The initial uptake of (1-ethyl-1,4-cyclohexadiene)(ethylbenzene)ruthenium after the inhibitor 3-hexyne (100 Pa; a layer with a one-molecule gap in each cell wherever it stays) on bare TiN(100) versus amorphous SiO2 with 4.1 OH per nm² (precursor at 10 Pa) was studied in transition-state theory on rev-vdW-DF2//r²SCAN+rVV10 (no better than guessing on published processes) (remark: this method missed its lab check on sticking probabilities; first steps on ideal surfaces, not a film's selectivity; one patch of a glass that a learned potential made; the limits are for a further step that takes 1 s or no time; the reference surface relaxed to a lower form; the slab has a lower form; this approach missed its lab check on selectivity; uptake on SiO2 is rough; uptake on TiN(100) is rough), where its lower limit of log10 of the uptake rate on TiN(100) over that on SiO2 at 150 °C equals -10.2, its lower limit of log10 of the uptake rate on TiN(100) over that on SiO2 at 250 °C equals -8.2, its lower limit of log10 of the uptake rate on TiN(100) over that on SiO2 at 350 °C equals -15.7, its upper bound on log10(r_TiN(100)/r_SiO2) at 150 °C equals -4.1, its upper bound on log10(r_TiN(100)/r_SiO2) at 250 °C equals -0.4 and its upper bound on log10(r_TiN(100)/r_SiO2) at 350 °C equals -8.5.